Simulation summary

RuSiTb (P4/nmm), (001) facet by RPBE (remark: on (001), nearest to Si) -> Ea(N2(g) dissociative adsorption, RPBE) 0.64 eV, RPBE energy barrier for N2 dissociation from the molecularly adsorbed state 0.95 eV, DFT-RPBE transition state energy for dissociative chemisorption of N2 0.64 eV, E_ads(dissociated N2, adjacent fragments, RPBE) -0.78 eV
LaNiSi (I4_1md), (112) facet by RPBE -> Ea(N2(g) dissociative adsorption, RPBE) 0.87 eV, RPBE energy barrier for N2 dissociation from the molecularly adsorbed state 1.32 eV, DFT-RPBE transition state energy for dissociative chemisorption of N2 0.87 eV, non-dissociative N2 adsorption energy with the RPBE functional -0.46 eV, E_ads(dissociated N2, adjacent fragments, RPBE) -0.81 eV
LaNiGa2 (Cmcm), (010) surface by RPBE (remark: on (010), nearest to Ga) -> Ea(N2(g) dissociative adsorption, RPBE) 0.91 eV, RPBE energy barrier for N2 dissociation from the molecularly adsorbed state 1.51 eV, DFT-RPBE transition state energy for dissociative chemisorption of N2 0.91 eV, E_ads(dissociated N2, adjacent fragments, RPBE) -0.90 eV
CuNi4Y (P-6m2), (10-10) facet by RPBE (remark: on the YNi side of (10−10), nearest to Ni) -> Ea(N2(g) dissociative adsorption, RPBE) 0.49 eV, RPBE energy barrier for N2 dissociation from the molecularly adsorbed state 1.48 eV, DFT-RPBE transition state energy for dissociative chemisorption of N2 0.49 eV, E_ads(dissociated N2, adjacent fragments, RPBE) -0.67 eV
OsPZr (P-62m), (11-21) facet by RPBE (remark: on the ZrP side of (11−21), nearest to Zr) -> Ea(N2(g) dissociative adsorption, RPBE) 0.66 eV
ZrIrSn (P-62m), (11-21) surface by RPBE (remark: on the IrSn side of (11−21), nearest to Ir and Zr) -> Ea(N2(g) dissociative adsorption, RPBE) 1.17 eV, RPBE energy barrier for N2 dissociation from the molecularly adsorbed state 1.59 eV, DFT-RPBE transition state energy for dissociative chemisorption of N2 1.17 eV